First-principles data

4H-SiC, complex of interstitial F and interstitial F, 4H polytype, charge 0, atom: F with 1 C at 1.57 Å and 1 Si at 1.67 Å, part of the defect by r2SCAN ΔSCF (remark: such values missed their lab check, which had only other elements) -> F 1s core-level binding energy shift relative to substitutional F on the C site in charge state +1 -0.14 eV, initial-state component of the F 1s XPS chemical shift, referenced to fluorine substituting for carbon in the +1 charge state 0.03 eV, final-state contribution to the F 1s core-level shift relative to F on the C site in charge state +1 -0.17 eV
AlAs [F-43m], in shear on (111) along [11-2], other stresses relaxed by PBEsol (remark: the same calculation in r2SCAN missed its lab check; another distortion may set in much earlier) -> theoretical strength in shear τth (first local maximum of the Cauchy stress) 4.74 GPa
beta-Si3N4 [P63/m, hexagonal], Si-site Hf, charge -1, spin 1/2, about Cs symmetry, nucleus: Si with 4 N at 1.67 to 1.77 Å, 2.95 Å from the atom with the most spin by HSE06 (remark: the isotropic part lacks core polarization) -> ²⁹Si isotropic hyperfine coupling constant -17.4 MHz, A_dip(²⁹Si) (A∥ = A_iso + 2A_dip) -0.71 MHz
Ge-Si bond rupture by the HF2⁻ anion in aqueous media for the native-oxide-capped SiGe cluster model Ge(OSiH3)2(SiH3)-SiH3, 3 additional explicit water molecules, 1 M etchant, associative mechanism by r2SCAN-D4/SMD//B3LYP-D4 (remark: this method missed its lab check; no saddle was found, so a constrained structure stands in for it) -> activation free energy from the separated reactants to the first transition state (Ge–F bond formation) at 25 °C 39.5 kJ/mol, ΔG‡(TS2) with respect to the separated reactants for Ge–Si bond scission at 25 °C 141.8 kJ/mol, ΔG of TS3 vs. separated reactants (Ge-F bond forming, 2 H transfers, 25 °C) 137.7 kJ/mol
low-cristobalite SiO2 (101) facet terminated by single silanols at 4.9/nm², N atom (in C9H17N2Zr; bonded to 2 C and Zr; accepting an H bond from O; one of 2 alike) of the adsorbed product of the step O-H* + ZrCp(NMe2)3 → O-Zr(C5H5)(NMe2)2* + HNMe2, adsorbed at a surface density of 0.61 × 10¹⁴ per cm² by r2SCAN+rVV10 (remark: the product may have lower forms) -> nitrogen–carbon bond length 1.46 Å, nitrogen–zirconium bond length 2.13 Å, accepted H-bond length (H···acceptor, O donor) 1.64 Å, height h above the top non-H atom of the adsorbate-free slab 2.1 Å
MoF6 adsorbed on Mo(110) already carrying 10.7 Si adatoms per square nanometre, periodic surface cell of 1.12 square nanometres by RPBE//rev-vdW-DF2 (remark: the same calculation in rev-vdW-DF2 missed its lab check on clean surfaces; the surface itself rearranges) -> ΔE_ads (negative for stable adsorption) -1.24 eV, ΔE_ads relative to the clean surface (positive = weaker adsorption) 0.22 eV
gas-phase dissociative electron attachment e⁻ + Ru(CO)4(PMe3) → Ru(CO)4⁻ + PMe3 by B2GP-PLYP-D3(BJ)//ωB97X-D3(BJ) (remark: not checked against measurements) -> Eth (thermochemical, 0 K) 0.24 eV
cleavage of the In–N bond by HF in water for the In(OH)F(H2O)-NHIn(OH)2(H2O) cluster model of InN, 3 additional explicit water molecules, 1 M etchant, pathway in which the metal first binds the incoming group by LC-ωPBE-D3(BJ)/SMD//B3LYP-D4 (remark: this method missed its lab check; includes the metal's uptake of water; the metal may hold too few waters; forms with a further bridge, which can be much lower, were left out) -> ΔGRC relative to isolated reactants (T = 25 °C) -49.9 kJ/mol, ΔG(TS1) vs. separated reactants (In-F forms, In-O breaks, 25 °C) -11.7 kJ/mol, intermediate free energy referenced to the free reactants (bond not yet broken, entering group other than water bonded to the metal, 25 °C) -57.5 kJ/mol, Gibbs energy of the In–N cleavage/H-transfer transition state TS2 at 25 °C relative to the reactants at infinite separation 4.1 kJ/mol, relative free energy of the product complex (PC) at 25 °C, with the sum of the isolated reactants set to zero -64.2 kJ/mol
polar orthorhombic (Pca21) HfO2 with Al on 12.5% of the cation sites, Ce on 6.25% of the cation sites and compensating vacancies on 3.12% of the O sites, stress-free, one quasi-random Hf26Al4Ce2O62 cell by PBEsol (remark: not checked against measurements; uncertain, as one strain is very soft) -> VRH bulk modulus 183 GPa, GH 68 GPa
gas-phase ligand-exchange reaction HfCl4 + SiH3N(CH3)2 → Hf(N(CH3)2)Cl3 + SiH3Cl by ωB97M-V//ωB97X-D3(BJ) -> Eckart κ(T) for the highest transition state at T = 100 °C 1, Eckart κ(T) for the highest transition state at T = 200 °C 1, Eckart κ(T) for the highest transition state at T = 300 °C 1, Eckart κ(T) for the highest transition state at T = 400 °C 1
amorphous InGaZnO4 surface with OH at an areal density of 6.9 nm⁻², O atom (bonded to Mo; accepting an H bond from O) of intact adsorbed MoO2Cl2, adsorbed at a surface density of 0.86 × 10¹⁴ per cm² by r2SCAN ΔSCF on r2SCAN+rVV10 geometries (remark: its lab check passed, but had no case like this; one small patch, and a learned potential made the glass; the surface is metastable, as it has a lower form; partly dissociated, with a bond stretched by over 18%; at best metastable, as a reacted form is lower; a bond of the surface opens) -> binding energy Eb of the oxygen 1s level with respect to the vacuum level of the surface without adsorbates (calibrated to one measured line) 535.65 eV, O 1s BE shift from the substrate signal 1.10 eV, initial-state contribution to the O 1s core-level shift relative to the substrate peak 1.23 eV, ΔBE_final(O 1s) vs. substrate peak -0.13 eV
single Al impurity in porous organosilicate glass (SiCOH) with methyl groups numbering two-thirds of the Si atoms, charge state +1, averaged over cells by PBEsol on r2SCAN geometries (remark: not checked against measurements; the glass is a bond-switching model) -> activation barrier for moving 10 Å from the ground-state site 3.26 eV
amorphous indium gallium zinc oxide with an atomic ratio of In:Ga:Zn = 5:1:3, In atom (bonded to 5 O; 2.07 Å from the defect) at an O vacancy holding one H (charge +1; as H on metal; the missing O was bonded to 3 In and 1 Zn; nearest metals Zn at 1.6 Å, In at 2.1 Å, In at 2.6 Å, Zn at 3.0 Å and In at 3.0 Å) by LAK on r2SCAN geometries (remark: such values missed their lab check, which had only other elements; a learned potential made the glass; the sign means little, as η is near 1) -> C_Q(¹¹⁵In) 181 MHz
zinc-blende InP [F-43m], vacancy of P, charge 0, spin 1/2, about D2d symmetry, nucleus: P with 4 In at 2.56 to 2.65 Å, 2.65 Å from the atom with the most spin, mean of 4 alike by DD-PBE0 on HSE06 geometries (remark: this charge is never the stable one; a mean over unlike nuclei or directions; the isotropic part lacks core polarization) -> isotropic hfcc a(³¹P) -7.07 MHz, ³¹P anisotropic hyperfine coupling constant b (A∥ = a + 2b) -1.44 MHz
amorphous HfO2 on amorphous SiO2, Hf atom (bonded to 6 O at 1.92 to 2.63 Å; 1.7 Å into the amorphous HfO2 from the interface) in a stack by HSE06 ΔSCF (remark: atoms' shifts narrowly missed their lab check; one small model of the interface; the frozen core made Hf's shifts 21% too large in test molecules) -> core-level shift (CLS) of Hf 4f from its mean binding energy at interior sites of the amorphous HfO2 0.18 eV
ZnO (P63mc) with Mo on 2.08% of the Zn sites (8.8×10²⁰ cm⁻³), periodic array of neutral dopants, at the undoped r2SCAN lattice, no spin-orbit coupling by LAK on r2SCAN geometries (remark: not checked against measurements; one dopant per cell can't show mixed charge states) -> free electrons per dopant 2